First-principles data

According to PBEsol ΔSCF on HSE06 geometries, a Si atom (bonded to 3 O at 1.64 to 1.66 Å and 1 Si at 2.59 Å; 1.9 Å from the defect's centre; 2.1 Å into the amorphous SiO2 from the interface at the Si face (0001) of 4H-SiC) at an O vacancy with added F (charge -1; 0.8 Å into the amorphous SiO2 from the interface at the Si face (0001) of 4H-SiC) in a stack of 4H-SiC slab with SiO2-covered polar surfaces (remark: atoms' shifts narrowly missed their lab check; one small model of the interface; the passivant doesn't stay bonded at the defect; the frozen core made Si's shifts 12% too large in test molecules; includes this model's interface dipole) has a Si 2p CLS vs. the mean BE inside defect-free 4H-SiC of 0.94 eV, a Si 2p initial-state shift with respect to the average binding energy in the interior of the 4H-SiC without the defect of 0.33 eV and a Si 2p binding energy shift due to final-state effects, relative to the average inside the 4H-SiC with the defect absent of 0.61 eV.